DFT results

Crystal	System	Functional	Remark	O-O bond length [Å]	Highest harmonic wavenumber of the defect's atoms, with the host held [cm-1]	Mean Bader charge of that O [e]
O interstitial in amorphous In-Ga-Zn-O (In:Ga:Zn = 10:1:1)	charge 0, as a peroxide ion, with O bonded to Zn at 2.10 Å, In at 2.28 Å, and O bonded to In at 2.18 Å, In at 2.19 Å, In at 2.37 Å	DFT (r2SCAN)	a learned potential made the glass	1.472	855	-0.70